Computed values

| Formula | Symmetry | System | Theory | Result |
|---|---|---|---|---|
| HfTa2SiC4 | P3m1, no. 156 | - | r2SCAN meta-GGA | mean density of states in a window of roughly ±0.2 eV centred on E_F 0.180 states/eV per atom |
| ReTe2Cl12 | P-1 | +1.2% uniaxial strain along [001] | r2SCAN+rVV10 | a-axis length 6.442 angstrom; b-axis length 6.911 angstrom; length of lattice vector c 10.69 angstrom; crystal density 3.563 g cm⁻³; mean nearest-neighbour distance 2.345 angstrom; shortest Re–neighbor distance in the first coordination shell 2.356 angstrom |
| PtSSe | P3m1 | +3% biaxial strain in the (0001) plane | MS2 | mean density of states in a window of roughly ±0.4 eV centred on E_F 0.166 states/eV per atom |
| IrNiCu9Al | P3m1, no. 156 | - | GGA-PBEsol | mean density of states in a window of roughly ±0.4 eV centred on E_F 0.522 states/eV per atom |